Zr6AgSn in Pm-3 | PET-OMAD-S (machine-learned potential) | wavenumber of the lowest-lying optical phonon at the Brillouin zone centre (negative if imaginary) 92.38 cm^-1
C17H22B10 in P-1, at 0.5 GPa | r2SCAN+D3(BJ) | wavenumber of the lowest-lying optical phonon at the Brillouin zone centre (negative if imaginary) 47.02 cm^-1